| crystal | symmetry | functional | result |
|---|---|---|---|
| Cs<sub>2</sub>Ni<sub>3</sub>Se<sub>4</sub> | Fmmm | r2SCAN+rVV10 | bulk-to-shear modulus ratio 2.01; longitudinal wave speed c<sub>L</sub> 2.94 km s⁻¹; shear wave velocity 1.61 km s⁻¹; average acoustic velocity 1.79 km s⁻¹; Debye characteristic temperature 180 K; minimum lattice thermal conductivity κ<sub>min</sub> 0.39 W m⁻¹ K⁻¹ |
| PdAu<sub>4</sub> | C2/m | r2SCAN | unscreened Drude ħω_p 7.43 eV; smallest principal value of unscreened ħω_p 6.91 eV; localized surface plasmon resonance quality factor −ε<sub>1</sub>/ε<sub>2</sub> at 633 nm 0.57; opaque-surface solar absorptance α<sub>sol</sub> 30 %; visible light transmittance of a 10 nm film 32 %; spectral width of the indefinite-permittivity range 0.00 eV |
| α-BeI<sub>2</sub> | - | r2SCAN+rVV10 | elastic stiffness constant C<sub>11</sub> 13.2 GPa; elastic stiffness constant C<sub>12</sub> 8.4 GPa; elastic stiffness constant C<sub>13</sub> 2.8 GPa; elastic stiffness constant C<sub>22</sub> 14.3 GPa; elastic stiffness constant C<sub>23</sub> 6.2 GPa; elastic stiffness constant C<sub>33</sub> 34.9 GPa |
| SrCrAsO<sub>6</sub> | P312 | r2SCAN+U | valence band effective density of states N<sub>v</sub> at 300 K 7.4e+19 cm⁻³; VB1–VB2 splitting in the spin channel of the VBM 0.93 eV; absolute VBM↑–VBM↓ separation 0.91 eV |
| Au<sub>5</sub>Zn<sub>7</sub> | C2/m | r2SCAN | DOS(E<sub>F</sub>) 0.25 per eV per atom |
| La<sub>8</sub>Rh<sub>3</sub>Ir | Cm | r2SCAN | d<sub>NN</sub>(La–Rh) 2.77 angstrom; d<sub>NN</sub>(La–Ir) 2.81 angstrom |
| Hf<sub>2</sub>SnC MAX phase | - | r2SCAN | average net Bader charge per Hf atom 1.64 e; average net Bader charge per Sn atom -0.99 e; average net Bader charge per C atom -2.28 e |
| CsNiScBr6 | P312 | r2SCAN+U+rVV10 | saturation magnetisation μ_0M_s 0.073 T |